Calculated properties

| crystal | symmetry | theory | remark | result |
|---|---|---|---|---|
| Ba3Ni2NpO9 | P-3m1 | HSE06 hybrid DFT | - | computed band gap 0.0 eV |
| GaPdSr | No. 194 | r2SCAN meta-GGA | - | wavelength (dip in reflectance) 400 nm; reflectance (dip in reflectance) 34 % |
| AlCu2Pd6 | No. 69 | r2SCAN meta-GGA | - | interband ε2 (3 eV) 9.7; interband ε2 (5 eV) 5.4 |
| Fe5NbZr4 | No. 123 | r2SCAN meta-GGA | metallic, and in good metals electrons carry most of the heat | bulk over shear modulus 2.56; longitudinal sound speed 5.27 km/s; transverse sound speed 2.67 km/s; mean sound speed 2.99 km/s; Debye temperature 355 K; minimum lattice thermal conductivity 0.94 W/(m K) |
| TaHfSi | No. 139 | r2SCAN meta-GGA | - | unscreened plasma energy of free electrons 4.43 eV; least unscreened plasma energy over polarisations 3.86 eV; lowest plasmon 19.46 eV; sunlight absorbed by an opaque piece 43 %; daylight through a 10 nm film 22 %; width of hyperbolic range 0.00 eV |
| IrNi2AgO6 | No. 146 | r²SCAN+U | - | magnetisation 0.23 T; spin polarisation at Fermi level -52 % |
| Nb3O7Cl | No. 62 | r2SCAN meta-GGA | - | electron density of states mass 1.0 m_e; effective density of conduction states at 300 K 2.5e+19 per cm³; distance to the next conduction band 0.00 eV; hole mass 6.1 m_e; hole density of states mass 6.6 m_e; effective density of valence states at 300 K 4.2e+20 per cm³ |
| Y6FeIn2 | P-62m | r2SCAN meta-GGA | - | net moment 0.1 μB/atom |
| RhLaGe3 | No. 107 | r2SCAN meta-GGA | - | bulk modulus 105 GPa |
| YRh2Ga2 | I4/mmm | r2SCAN meta-GGA | - | elastic constant (C11) 180 GPa; elastic constant (C12) 109 GPa; elastic constant (C13) 101 GPa; elastic constant (C33) 185 GPa; elastic constant (C44) 41.7 GPa; elastic constant (C66) 78.3 GPa |
| Cu8Au | I4/mmm | r2SCAN meta-GGA | - | bulk modulus 163 GPa |
| GaSc4C2Sb | No. 187 | r2SCAN meta-GGA | - | nearest neighbours (Sc–C) 2.26 Å; nearest neighbours (Sc–Ga) 3.02 Å; nearest neighbours (Sc–Sb) 3.11 Å |
| Ga2Au8Cu | No. 12 | r2SCAN meta-GGA | - | field gradient Vzz (Cu) 4.23 ×10²¹ V/m²; field gradient's asymmetry (Cu) 0.16; quadrupole coupling size (Cu) 22.5 MHz; highest NQR line (Cu) 11.3 MHz; field gradient Vzz (Ga) -7.67 ×10²¹ V/m²; field gradient's asymmetry (Ga) 0.41 |
| Mn2AgCsI8 | No. 148 | r²SCAN+U+rVV10 | - | states at the Fermi level 0.55 per eV per atom |
| C12H11BrN2O2S | No. 2 | r²SCAN+rVV10 | - | mean Bader basin volume (C) 9.7 Å³; mean Bader basin volume (H) 4.8 Å³; mean Bader basin volume (O) 18.2 Å³; mean Bader basin volume (N) 13.6 Å³; mean Bader basin volume (S) 21.2 Å³; mean Bader basin volume (Br) 41.8 Å³ |
| BAsO3 | P-1 | r²SCAN+rVV10 | - | electron mass (at 10° from [11−1]) 1.1 m_e; electron mass (at 26° from b) 2.1 m_e; electron mass (at 8° from [101]) 2.5 m_e |